DFT results

Within HSE12s, the (001) surface of V2MoGe6 (space group C222) (19.7 Å film) is found to have a magnetic moment of 0.41 μB per atom.

The (010) surface of NbW3Mo8 (space group Cmmm) (9.4 Å film) was studied in r2SCAN+SOC, where its electron work function equals 4.10 eV.

A (010) slab of orthorhombic ZnTi2Ge3 (space group Amm2) (slab thickness = 7.3 Å) was studied in PBEsol (remark: doubtful: the cells may differ in a second way, such as a distortion that only some of them made, so their differences needn't come from the stated change), where its DOS near EF (about ±0.2 eV) equals 0.768 states/eV per atom.

Within LDA, a (11-20) slab of hexagonal Cu3Ni (space group P-6m2) (slab thickness = 7.5 Å) (remark: doubtful: it includes the strain energy of another functional's geometry) is found to have a specific surface energy of 2.77 J/m².

Within PBEsol, a (110) slab of orthorhombic SnRh2 (space group Pnma) (slab thickness = 6.7 Å) is found to have a specific surface energy of 1.84 J/m².

Within r2SCAN+rVV10, a neutral palladium vacancy defect (VPd) in a sheet of PdCl2 (36-site supercell) is found to have a total magnetization of the cell of 2 μ_B and a largest atomic spin magnetic moment of 0.473 μ_B.

The (11-20) surface of Hf4GaGeC2 (space group P-6m2) (8.2 Å film) was studied in HISS, where its electron work function equals 3.38 eV.

Within HSE06, a (11-20) slab of trigonal GaFeCsF6 (space group P312) (slab thickness = 5.4 Å) is found to have an IP of 5.29 eV.

A neutral molybdenum vacancy defect (VMo) (next to 6 Mo and 6 Pt) in tetragonal Pt4Mo5 (space group I4/mmm) (27-site supercell, μ_Mo at the Mo-rich limit) was studied in r2SCAN+SOC (remark: doubtful: it includes the strain energy of another functional's geometry), where its energy of formation equals 2.15 eV.

monoclinic Sc6As2PSb3 (space group C2/m) was studied in r2SCAN, where its DOS near EF (about ±0.4 eV) equals 0.182 states/eV per atom, its maximum phonon frequency at Γ (simulation cell) equals 280.2 1/cm and its mixing enthalpy with respect to R-3m Sc2AsSb and R-3m Sc2PSb equals 1.688 meV atom⁻¹.

Within LDA+U, Ba3LaFe2O9 (space group P-3m1) is found to have a DOS near EF (about ±0.4 eV) of 0.278 states/eV per atom, a spin polarisation of the electronic states near the Fermi level of 42.82 % and a largest atomic spin magnetic moment of 3.316 μ_B.

Within PBEsol, a (10-10) film of Nb2IrAl3 (about 9 Å thick (on the ordered crystal's own axes), with Ga for the outermost Al) is found to have a DOS near EF (about ±0.2 eV) of 0.515 states/eV per atom.

Gallium-site lead (PbGa) (site 3 of 4) in monoclinic Ga4B3As7 (space group Cm) (sublattice concentration 1/12) was studied in r2SCAN, where its calculated widest band gap in the vicinity of the Fermi level equals 0.234 eV and its calculated E_LUMO − E_HOMO equals 0.000 eV.

Within mTASK, tetragonal SnAl2MgAs4 (space group I-42m) is found to have an effective mass of electrons of 0.37 m_e.

A neutral S interstitial in Cd4SSe3 (space group Amm2) (32-atom cell) was studied in r2SCAN, where its displacement d_max of the most displaced host atom equals 1.117 Å.

Within HSE06, SrCaZn2Cl8 (space group I-4) (remark: doubtful: it includes the strain energy of another functional's geometry) is found to have a mixing enthalpy with respect to I41/a SrZnCl4 and I41/a CaZnCl4 of 2.636 meV atom⁻¹.